First-principles data

Task: estimate the DFT (r2SCAN) result for the (310) surface of V3W4Mo4 (C2/m).
Answer: surface formation energy 3.5 J/m2

Q: What does HSE06 with spin-orbit coupling where it matters, at 300 K give for GaAs?
A: The m*_DOS,h (HSE06) is 0.60 mₑ.